{"compound": "GaAs", "system": "vacancy-B pair (V_Ga–B_Ga), charge -3, Cs symmetry, local vibrational mode: the highest of 3", "method": "r2SCAN meta-GGA", "change in harmonic wavenumber when the defect's boron-11 atom is replaced by boron-10 [cm-1]": 23.9}
{"compound": "pair of bare Ru(0001) and, as its reference, amorphous SiO2 with 4.1 OH/nm²", "system": "initial uptake of bis(2,4-dimethylpentadienyl)ruthenium after the inhibitor acetic acid (100 Pa; a full layer wherever it stays), precursor pressure at the surface 10 Pa", "method": "transition-state theory on optB88-vdW//r2SCAN+rVV10 (no better than guessing on published processes)", "remark": "r2SCAN+rVV10 missed its lab check on sticking probabilities; first steps on ideal surfaces, not a film's selectivity; one patch of a glass that a learned potential made; the slab has a lower form; this approach missed its lab check on selectivity; uptake on Ru(0001) is rough; uptake on SiO2 is rough", "log10(R_Ru(0001)/R_SiO2) for uptake at 150 °C": -41.2}